## triclinic Sn₂Zn₂Ag₄S₂Te₅I [P1], middle pair
rVV10+U results
remark: doubtful: it includes the strain energy of another functional's geometry
pair binding energy (negative = bound): -0.108 eV

## Ti2Nb2C3N [R-3m], (11-20) surface, 4.6 Å film
r²SCAN results
mean nearest-neighbour distance: 2.118 Å
slab thickness between the outermost nuclei: 3.200 Å
shortest interatomic distance: 2.039 Å

## cubic PtS [Fm3̄m]
BEEF-vdW results
electronic DOS in a window of about ±0.4 eV centered on the Fermi energy: 0.506 states/eV per atom
GH: 32.88 GPa
modulus of elasticity (Hill average): 91.21 GPa
C11: 234.4 GPa
C12: 84.67 GPa
C44: 17.54 GPa

## monoclinic Cd₃Mg₂Se₂Te₃ [Cm], (010) face, d_slab = 4.5 Å
PET-MAD-S 1.6 (machine-learned potential) results
E_surf: 0.30 J/m^2